Computed values

We ran vdW-DF-C09 on Ti3Nb2Al3 (#193) (-0.75% biaxial strain in the (10-10) plane) and found that its calculated band-gap energy is 0.00 eV.

When Sc2YAlN4 (P4/mmm) is calculated with PET-OMat-S+D3(BJ) (machine-learned potential), the elastic stiffness constant C44 is 143.2 GPa, the Poisson's ratio (Voigt–Reuss–Hill average) is 0.196, the longitudinal sound velocity v_l (polycrystalline) is 8.960 km/s, the transverse elastic wave velocity in the polycrystal is 5.511 km/s and the Debye temperature Θ_D from the average sound velocity is 801.2 K.

When GaBAsP (R3m) (+1.5% uniaxial strain along [1-100], other dimensions held) is calculated with DFT-LDA (remark: without LO-TO splitting), the highest phonon wavenumber at q = 0 (without LO–TO splitting) is 721 cm^-1.

When BeZnSe2 (#156) (+3% shear strain between [0001] and [11-20]) is calculated with r2SCAN meta-GGA, the strain energy per atom is 1.872 meV/atom and the shear stress σ_s is 0.997 GPa.

We ran PBE+U on Sr2CdCr2O7 (#15) and found that its largest atomic spin magnetic moment is 1.990 Bohr magnetons.

We ran HSE06 hybrid DFT on Au2BiGaO4 (#164) and found that its calculated band-gap energy is 1.39 eV.

We ran PET-OMat-S (machine-learned potential) on Al3Zn (#221) and found that its wavenumber of the lowest-lying optical phonon at the Brillouin zone centre (negative if imaginary) is 121.0 cm^-1.

When NaLiTa2O6 (#38) is calculated with DFT (PBE), the a-axis length is 7.902 Å, the unit-cell parameter b is 5.581 Å, the lattice parameter c is 5.724 Å, the crystal density is 6.418 g/cc and the average nearest-neighbor distance is 1.985 Å.

When Ta2O5 (#25) is calculated with AM05, the calculated band-gap energy is 1.92 eV. When Ta2O5 (phase not stated) is measured, the band gap is 3.9 eV.

When In3BP4 (#160) is calculated with PET-OMAD-S (machine-learned potential), the elastic stiffness constant C44 is 29.44 GPa.

When V6GaSi (#200) (+3% biaxial strain in the (001) plane, other dimensions held) is calculated with DFT (PBE), the average nearest-neighbor distance is 2.437 Å, the minimum first-shell coordination distance d_min of Ga is 2.703 Å and the longest Ga–neighbour distance in the first coordination sphere is 2.740 Å.

We ran DFT (PBE) on LaLuO3 (#156) (-1.6% biaxial strain in the (0001) plane) and found that its atomic volume is 14.5 A^3/atom.